| Compound | System | Method | Remark | Transition-state energy relative to the adsorbed state [eV] | Saddle-point energy relative to the separated reactants [eV] | Backward barrier from the adsorbed products [eV] |
|---|---|---|---|---|---|---|
| hydroxylated rutile SnO2(110) with 4.7 terminal and 4.7 bridging OH groups per nm² | reaction O-H* + Sn(hmds)2 → O-Sn(hmds)* + SiMe3(NHSiMe3) (first ligand exchange; hmds = bis(trimethylsilyl)amido), surface supercell of 1.29 nm² | RPBE//r2SCAN+rVV10 | r2SCAN+rVV10 missed its lab check on barriers; crowded by its periodic images; other bonds change too; sensitive to the slab's thickness | 0.50 | 2.01 | 1.04 |